{"compound": "cubic AlGa₃N₄", "space_group": "No. 215", "system": "ε = +1.6% along [001], all other strain components zero", "method": "DFT (r2SCAN)", "elastic strain energy [meV atom⁻¹]": 2.425, "uniaxial stress (tension positive) [GPa]": 4.612}
{"compound": "beta-mercuric sulfide", "system": "uniaxially strained by -0.5% along [001]", "method": "BLYP", "elastic strain energy [meV atom⁻¹]": 0.047, "uniaxial stress (tension positive) [GPa]": -0.098}
{"compound": "monoclinic Ga₂Cu₂SeTe₃", "space_group": "No. 5", "system": "-3.6% (001) biaxial strain, out-of-plane dimension fixed", "method": "PET-OMat-S (machine-learned potential)", "elastic strain energy [meV atom⁻¹]": 27.31, "mean in-plane stress (negative in compression) [GPa]": -4.904}
{"compound": "orthorhombic GeSi₃", "space_group": "No. 63", "system": "(001) plane strained biaxially by -0.75%", "method": "DFT (PBEsol)", "elastic strain energy [meV atom⁻¹]": 1.432, "mean in-plane stress (negative in compression) [GPa]": -1.492}